Simulation summary

Compound & Symmetry & Case & Theory & Result \\
\hline
CaNa2OF2 & P4/mmm, no. 123 & -1% (001) biaxial strain & DFT (PBEsol) & lowest zone-center optical phonon frequency (negative if imaginary) 106.6 1/cm; mean electronic dielectric constant ε∞ 2.321; long-wavelength index of refraction (isotropic average) 1.523; optical birefringence (extraordinary minus ordinary) 0.053 \\
Al2NbTi & P4/mmm, no. 123 & - & r²SCAN+rVV10 & volume per atom 16 Å3/atom \\